Calculated properties

Within r²SCAN, V<sub>4</sub>Cr<sub>5</sub>Al (space group P4/mmm) is found to have a ρλ product along the least favorable axis of 49.6 ×10⁻¹⁶ Ω m² and a transport spin polarization P<sub>t</sub> of -28 %.
Within r²SCAN, AcRuSiH (space group P4/nmm) is found to have a ρλ product along the least favorable axis of 38.4 ×10⁻¹⁶ Ω m².
Y<sub>2</sub>Au<sub>4</sub>ZnSi<sub>3</sub> (space group P-4m2) was studied in r²SCAN, where its ρλ product along the least favorable axis equals 21.2 ×10⁻¹⁶ Ω m².
Fe<sub>3</sub>CoAs<sub>4</sub> (space group Pm) was studied in r²SCAN, where its ρλ product along the least favorable axis equals 98.5 ×10⁻¹⁶ Ω m².
Within r²SCAN, Ti<sub>3</sub>IrO (space group Cmcm) is found to have a ρλ product along the least favorable axis of 18.0 ×10⁻¹⁶ Ω m².
RhAgZn<sub>4</sub> (space group C2/m) was studied in r²SCAN, where its ρλ product along the least favorable axis equals 12.7 ×10⁻¹⁶ Ω m².
MgPt<sub>6</sub>Al<sub>8</sub> (space group R-3) was studied in r²SCAN, where its ρλ product along the least favorable axis equals 22.5 ×10⁻¹⁶ Ω m².
Within r²SCAN, EuCuIn<sub>4</sub> (space group Cmcm) is found to have a ρλ product along the least favorable axis of 23.7 ×10⁻¹⁶ Ω m².
Y4Pd3Cu (space group Pmm2) was studied in r²SCAN, where its ρλ product along the least favorable axis equals 27.8 ×10⁻¹⁶ Ω m².
Ti3Ga2Al (space group Cmmm) was studied in r²SCAN, where its ρλ product along the least favorable axis equals 12.4 ×10⁻¹⁶ Ω m².
Within r²SCAN, PtIrO<sub>4</sub> (space group Cmmm) is found to have a ρλ product along the least favorable axis of 64.6 ×10⁻¹⁶ Ω m².
Within r²SCAN, Ti<sub>5</sub>Pd<sub>6</sub>Sn (space group Immm) is found to have a ρλ product along the least favorable axis of 19.5 ×10⁻¹⁶ Ω m² and a transport spin polarization P<sub>t</sub> of 18 %.